Simulation summary

## 3C-SiC
GFN1-xTB (tight binding) results
total-energy difference E − E_Cm: -683.9 meV atom⁻¹

## CsCl-type CuZr
MACE-MPA-0 (machine-learned potential) results
total-energy difference E − E_Cm: 29.17 meV atom⁻¹

## 2H-GeC
r2SCAN+rVV10 results
remark: doubtful: it includes the strain energy of another functional's geometry
total-energy difference E − E_Cm: -383.5 meV atom⁻¹

## Ge1 Si1 [Pmma, orthorhombic]
DFT-PBE results
total-energy difference E − E_Cm: -0.20 meV atom⁻¹